Task: estimate the r2SCAN+rVV10 result for the reaction O-Ru(EtCp)* + H2O + H2O → O-Ru(OH)* + EtCpH + H2O (co-reactant's ligand exchange; following O-H* + Ru(EtCp)(dmpd) → O-Ru(EtCp)* + Hdmpd; the grafted Ru is bonded to one O and one OH of the surface; dmpd = 2,4-dimethylpentadienyl) on α-cristobalite SiO2(101) with 4.9 single silanols per nm² (1.63 nm² cell) (remark: not checked against measurements; other bonds change too).
Answer: reaction energy ΔE, separated reactants → separated products 2.35 eV

Q: What does ωB97M-V//ωB97X-D3(BJ) give for the gas-phase dissociation TeOF2⁺ → TeOF⁺ + F (remark: not checked against measurements)?
A: The D(0 K) is 2.53 eV.

Task: estimate the r2SCAN ΔSCF on r2SCAN+rVV10 geometries result for a C atom (in C9H10O3Ru; bonded to O and Ru, and to 3 Ru of the surface) of reacted tricarbonyl(2,3-dimethylbutadiene)ruthenium (split into C8H10O2Ru (on Ru) and CO (on Ru)) on pristine ruthenium (0001) substrate (coverage 0.99 per nm²) (remark: its lab check passed, but had no case like this; other products may be lower).
Answer: C 1s binding energy (referenced to the Fermi level, calibrated to one measured line) 285.12 eV

Task: estimate the r2SCAN-D4//ωB97X-D3(BJ) result for the reactant complex of the gas-phase ligand exchange NbF5 + Al(C2H5)3 → Nb(C2H5)F4 + Al(C2H5)2F (singlet) (remark: not checked against measurements).
Answer: relative enthalpy at 298 K (vs. separated reactants) -43.1 kJ/mol

Q: What does transition-state theory on rev-vdW-DF2//r2SCAN+rVV10 (no better than guessing on published processes) give for the initial uptake of bis(ethylcyclopentadienyl)ruthenium after the inhibitor N,N-dimethylaniline (100 Pa; a layer with a one-molecule gap in each cell wherever it stays) on bare TiN(100) substrate compared with an amorphous Si₃N₄ substrate exposing 4.3 NH₂ and 4.3 NH sites per nm² (precursor at 10 Pa) (remark: this method missed its lab check on sticking probabilities; first steps on ideal surfaces, not a film's selectivity; one patch of a glass that a learned potential made; the limits are for a further step that takes 1 s or no time; the slab has a lower form; this approach missed its lab check on selectivity)?
A: The lower-bound estimate of the decadic logarithm of the uptake-rate ratio of TiN(100) to Si₃N₄ at 150 °C is 14.8, the lower-bound estimate of the decadic logarithm of the uptake-rate ratio of TiN(100) to Si₃N₄ at 250 °C is 12.1, the lower-bound estimate of the decadic logarithm of the uptake-rate ratio of TiN(100) to Si₃N₄ at 350 °C is 10.2, the log10 of the TiN(100)/Si₃N₄ uptake rate ratio, upper limit, at 150 °C is 18.7, the log10 of the TiN(100)/Si₃N₄ uptake rate ratio, upper limit, at 250 °C is 15.2 and the log10 of the TiN(100)/Si₃N₄ uptake rate ratio, upper limit, at 350 °C is 12.9.

Task: estimate the DFT (PBEsol) result for germanium-doped Hf₀.₅Zr₀.₅O₂ in the polar Pca2_1 phase, Ge on 6.25% of cation sites (clamped to the polar phase's (001) plane at +3% biaxial strain, in its own lowest orientation, one quasi-random Hf15Zr15Ge2O64 cell) (remark: not checked against measurements; the best-oriented polar phase is strongly distorted).
Answer: relative energy ΔE (vs. monoclinic film) 76.4 meV per formula unit

Task: estimate the r2SCAN on HSE06 geometries result for Fe substituting for Zr in monoclinic zirconia (charge +1, spin 5/2, about C1 symmetry, nucleus: O with 1 Fe at 1.97 Å and 3 Zr at 2.21 to 2.36 Å, 1.97 Å from the atom with the most spin).
Answer: ¹⁷O nuclear quadrupole coupling e²Qq/h -3.78 MHz and ∫(ρ↑ − ρ↓) dV over the atom's Voronoi cell 0.026 electrons

Task: estimate the HSE06 ΔSCF on r2SCAN geometries result for a Ga atom (neighbours O at 1.85, 1.85, 1.90 and 1.90 Å; nearest metal Zn at 2.87 Å; 2.46 Å from the defect) at interstitial H (charge +1; as a hydroxyl; nearest metals Zn at 2.3 Å, Zn at 2.4 Å, Ga at 2.5 Å, Ga at 2.8 Å and In at 3.2 Å) in a-InGaZnO₄ obtained at a quenching rate of 270 K ps⁻¹ (remark: not checked against measurements; a learned potential made the glass; without the cell's charged background, about 0.2 eV higher per unit of positive charge).
Answer: Ga 2p BE shift vs. mean Ga BE of the defect-free film 0.63 eV

Task: estimate the DFT (r2SCAN) result for an O atom (bonded to 1 In and 3 Zn; to 1 In and 2 Zn without the defect; 3.77 Å from the defect) at interstitial H (charge -1; as a hydroxyl; nearest metals Zn at 2.4 Å, Zn at 2.4 Å, In at 2.5 Å, In at 2.6 Å and Zn at 3.4 Å) in non-crystalline In-Zn oxide of metal composition In:Zn = 1:3 (remark: such values missed their lab check; a learned potential made the glass; it may ionize in a larger cell; metals trap two of the electrons, and in HSE06 such forms are almost never as stable as charge +1).
Answer: ¹⁷O C_Q -2.09 MHz and asymmetry ηQ of the quadrupole coupling tensor 0.88

Task: estimate the DFT (r2SCAN) result for F on O's site in amorphous In-Zn oxide (In:Zn = 1:5) (charge -1, as a fluoride ion, with two electrons trapped near it, with F bonded to Zn at 2.05 Å, In at 2.20 Å) (remark: a learned potential made the glass; in a larger cell the conduction band may take its electrons).
Answer: harmonic frequency of the defect's highest localized mode with the host clamped 298 cm-1 and Bader charge on that F atom -0.81 e

Q: What does ωB97X-D3(BJ) give for the transition state of the gas-phase ligand exchange NiCp2 + Al(CH3)3 → Ni(CH3)Cp + Al(CH3)2Cp (triplet path, step 1 of 2)?
A: The imaginary frequency ν‡ (absolute value) is 108 cm-1, the Σq_Hirshfeld (atoms of reactant 1) is 0.23 e and the net unpaired spin population on the atoms from the first reactant is 1.97.

Q: What does transition-state theory on rev-vdW-DF2//r2SCAN+rVV10 (no better than guessing on published processes) give for the initial uptake of MoCl5 after the inhibitor 1-hexene (100 Pa; a full layer wherever it stays) on pristine W(110) compared with an amorphous Si₃N₄ surface carrying 4.3 NH₂ and 4.3 NH groups per nm² (precursor at 10 Pa) (remark: this method missed its lab check on sticking probabilities; first steps on ideal surfaces, not a film's selectivity; one patch of a glass that a learned potential made; the limits are for a further step that takes 1 s or no time; the slab has a lower form; this approach missed its lab check on selectivity; uptake on Si3N4 may be too high; uptake on W(110) is rough)?
A: The lower bound on log10 of the ratio of uptake rates, W(110) to Si₃N₄, at 550 °C is 0.2 and the orders of magnitude by which uptake on W(110) is faster than on Si₃N₄ at 550 °C, upper limit is 1.2.

Q: What does r2SCAN+rVV10 give for the reaction [C2H3O2]* + Mo(NtBu)2(NMe2)2 → NMe2* + [C2H3O2]Mo(NtBu)2(NMe2) (Mo(NtBu)2(NMe2)2 = bis(tert-butylimido)bis(dimethylamido)molybdenum) at a full inhibitor layer of acetic acid (bound by AcOH + NH2* → C2H3O2* + NH3; 4.3 per nm²) on amorphous Si₃N₄ with 4.3×10¹⁴ cm⁻² NH₂ and 4.3×10¹⁴ cm⁻² NH (1.16 nm² cell) (remark: not checked against measurements; its edge-sharing tetrahedra may be unusually reactive; one patch of a glass that a learned potential made; other bonds change too; the slab has a lower form)?
A: The energy change of reaction from isolated reactants to adsorbed products is 0.40 eV and the overall reaction energy, separated reactants to separated products is 1.24 eV.

Task: estimate the r2SCAN+rVV10 result for the reaction AlBr2* + F* → Al vacancy + AlFBr2(g) at a top Al atom (originally bonded to 2 O and 2 F) on amorphous Al₂O₃ film surface carrying 7.2 fluorine atoms per nm² (1.11 nm² cell) (remark: not checked against measurements; a state may be metastable; one patch of a glass that a learned potential made; the surface is metastable, as it has a lower form).
Answer: etch product desorption energy 3.10 eV

Task: estimate the rev-vdW-DF2 result for substitutional Pt on one Si site 2.7 Å below the Si-terminated IrSi(011) surface (axes b < a < c) (remark: this method missed its lab check on pure metals).
Answer: ΔE_sub (Pt from Pt(s), Si to Si(s)) 3.12 eV

Q: What does LAK + Boltzmann transport with a constant mean free path give for fcc thallium (r2SCAN structure) (remark: not checked against measurements; the lattice has imaginary phonons at 295 K in one or more functionals)?
A: The Δρ⊥/ρ0 (orbital, averaged over three axes, Bλ = 100 T·nm) is 0.50 %, the Δρ⊥/ρ0 (orbital, averaged over three axes, Bλ = 1000 T·nm) is 17 %, the longitudinal orbital MR ratio [ρ(B) − ρ(0)]/ρ(0) at Bℓ = 100 T nm, three-axis mean is 0.35 % and the longitudinal orbital MR ratio [ρ(B) − ρ(0)]/ρ(0) at Bℓ = 1000 T nm, three-axis mean is 8.7 %.

Task: estimate the ωB97M-V/SMD//B3LYP-D4 with 12 explicit outer waters plus a DLPNO-CCSD(T) correction found without them result for the aqueous equilibrium [TiO(OH)4]²⁻ + C3H4O4 ⇌ [TiO(C3H2O4)(OH)2]²⁻ + 2 H2O (ligand, in any protonation state: malonate) (remark: not checked against measurements, and ωB97M-V/SMD's mean absolute error on binding constants is 1.8 log units).
Answer: log K at 25 °C 15.4

Q: What does r2SCAN on r2SCAN+rVV10 geometries give for a Cl atom (bonded to Ta of the surface; Cl-surface Ta 2.41 Å) of reacted Cl2 (split into 2 × Cl (on Ta)) on uncovered, distorted (100) face of TaN in its cubic phase (coverage 0.65 per nm²) (remark: the thin slab distorts; the surface is metastable, as it has a lower form; other products may be lower)?
A: The ground-state Bader charge of Cl is -0.67 e, the Cl Bader charge (core-hole state, incl. hole charge) is -0.01 e and the core-hole-induced increase in the adsorbate's Bader electron count (overestimates CT) is 0.38.

Q: What does HISS give for Cl_O in amorphous In-Ga-Zn-O (In:Ga:Zn = 3:1:1) (at an O site originally bonded to In at 2.06 Å, In at 2.06 Å, In at 2.17 Å) (remark: a learned potential made the glass; not checked against measurements; one site in one model; includes a lasting rearrangement of the glass)?
A: The (-/+) defect level below the bottom of the conduction band is -0.42 eV.

Task: estimate the transition-state theory on HSE06-D3(BJ)//r2SCAN+rVV10 result for the reaction Ru(tmm)(CO)3 → Ru(tmm)(CO)2* + CO (Ru(tmm)(CO)3 = tricarbonyl(trimethylenemethane)ruthenium) at a full inhibitor layer of 3-hexyne (bound by hexyne + H* → C6H11*; 2.8 per nm²), less one molecule per cell, on Cu₂O(100) with 5.6 bridging OH/nm² (model of native copper oxide) (1.43 nm² cell, gas at 10 Pa) (remark: not checked against measurements; with estimated vibrations).
Answer: Arrhenius activation energy of the surface reaction starting from the adsorbed state at 250 °C 2.25 eV, base-10 logarithm of the unimolecular rate constant from the adsorbed state in s⁻¹ at 250 °C -9.9, log kb (base 10, backward reaction, s⁻¹) at 250 °C 7.3 and log10 of the reaction probability per surface collision at 250 °C -19.9

Task: estimate the rev-vdW-DF2 result for Cl atom transfer from adsorbed Ta(CH₃)Cl to the Si-terminated TaSi₂(10-12) surface, leaving Ta(CH₃)* (remark: this method puts whole depositions too far uphill).
Answer: reaction energy at infinite separation of the adsorbed species 0.34 eV

Q: What does ωB97M-V//ωB97X-D3(BJ) give for the gas-phase reaction RuCp2 + SiH(OSiH3)3 → RuHCp + Si(OSiH3)3(cyclo[CHCHCHCHCH]) (second reactant: a molecular model of a hydride; surface modeled: silica) (remark: not checked against measurements)?
A: The H(products) − H(reactants) at 298 K is 328.4 kJ/mol, the ΔG_rxn (100 °C, 1 bar) is 311.4 kJ/mol, the ΔG_rxn (200 °C, 1 bar) is 307.0 kJ/mol, the ΔG_rxn (300 °C, 1 bar) is 302.5 kJ/mol and the ΔG_rxn (400 °C, 1 bar) is 297.9 kJ/mol.

Q: What does transition-state theory on ωB97M-V//r2SCAN+rVV10 (no better than guessing on published processes) give for the initial uptake of MoOCl4 with no inhibitor on a-WO₃ (4.1 OH/nm², model of W native oxide) vs. a-SiO₂ (4.1 OH/nm²) (precursor at 10 Pa) (remark: r2SCAN+rVV10 missed its lab check on sticking probabilities; first steps on ideal surfaces, not a film's selectivity; one patch of a glass that a learned potential made; the slab has a lower form; this approach missed its lab check on selectivity; uptake on oxidised W may be too low)?
A: The decades of uptake selectivity, oxidised W over SiO₂, at 250 °C is -1.8, the decades of uptake selectivity, oxidised W over SiO₂, at 400 °C is -1.2 and the decades of uptake selectivity, oxidised W over SiO₂, at 550 °C is -0.7.

Q: What does CCSD(T)//ωB97X-D3(BJ) give for the gas-phase dissociative electron attachment e⁻ + IrOI → IrI⁻ + O (remark: not checked against measurements; some of this molecule's thresholds have a large triples correction; a ground state's spin is unsure)?
A: The thermochemical onset at 0 K is 3.03 eV.

Q: What does DFT (LDA) give for wurtzite-structure Al₀.₆₇Sc₀.₃₃N with 16.7% of its cation sites occupied by In (stress-free, one quasi-random Al24Sc16In8N48 cell) (remark: the same calculation in r2SCAN+rVV10 missed its lab check)?
A: The basal-plane high-frequency permittivity ε∞,11, 3 ∥ c is 5.71 and the extraordinary component of the high-frequency dielectric tensor, E ∥ c is 6.05.

Task: estimate the r2SCAN+rVV10 result for lone hafnium atom on a free-standing one-layer 1H-WS₂ membrane with a small pore of two neighbouring missing S columns (where it lands) (remark: this method missed its lab check).
Answer: distance from the sheet's mid-plane 1.90 Å

Q: What does B2GP-PLYP-D3(BJ)//ωB97X-D3(BJ) give for the gas-phase ion-pair formation e⁻ + TaCl4(NEtMe) → TaCl4⁻ + NEtMe⁺ (rearranged) + e⁻ (remark: not checked against measurements; a ground state's spin is unsure)?
A: The thermochemical onset at 0 K is 6.93 eV.

Task: estimate the harmonic transition-state theory on r2SCAN+rVV10//rev-vdW-DF2 result for O transfer to the surface (MoOCl₄* → MoCl₄* + O*) on the Si-terminated (112) slab of tetragonal MoSi₂ with a preadsorbed Mo layer of 19.4 atoms nm⁻² (1.24 nm² cell) (remark: the same calculation in rev-vdW-DF2 missed its lab check on clean surfaces' barriers; the surface itself rearranges; the layer rearranges into a lower form than its reference; an adsorbed state may be short-lived; it may split as it lands; the barrier may be far too high, as the path may not begin at the reactant's lowest pose; only an estimate, as no saddle converged; may be too fast, as any rise to the separated fragments isn't counted).
Answer: log10 k_fwd (s⁻¹) at 200 °C 8.6, log10 k_fwd (s⁻¹) at 300 °C 9.4 and log10 k_fwd (s⁻¹) at 400 °C 9.9

Task: estimate the RPBE result for a defect pair of a H interstitial defect and an O interstitial defect in diamond-cubic germanium (at the measured lattice, charge +1, C2 symmetry, local vibrational mode: the 2nd highest of 5, a bend or wag of H across its bond to O).
Answer: harmonic vibrational frequency (64-site supercell, single k-point) 1037 cm-1

Task: estimate the PBE0-D3(BJ) result for the gas-phase reaction RuH2(CO)4 → RuH2(CO)3 + CO (remark: this method missed its lab check).
Answer: DH_298 (bond dissociation enthalpy) 163.0 kJ/mol and ΔrS(298 K, 1 bar) 161 J/(mol K)

Q: What does ωB97X-D3(BJ) give for gaseous PbMe4 (name: tetramethyllead)?
A: The net Hirshfeld charge on the Pb atom is 0.49 e and the net charge on each methyl ligand from Hirshfeld population analysis is -0.12 e.

Q: What does r2SCAN + defect scattering theory give for the Ni self-interstitial in cubic Ni₃Si (trinickel silicide) (Pm-3m, #221) (remark: not checked against measurements; may not be converged with the cell's size; a host atom left its site as it relaxed; another form has nearly the same energy)?
A: The residual resistivity per atomic percent in the dilute limit is 47.9 μΩ cm per at.%.